Sn-on-Zn substitutional defect near the amorphous Al$_2$O$_3$/amorphous InGaZn$_4$O$_7$ heterointerface, 2.3 Å into the amorphous InGaZn4O7 from interface 1 / TASK (remark: one site in one model; shallow levels aren't counted) / stable charge across the gap of amorphous InGaZn4O7: 2 e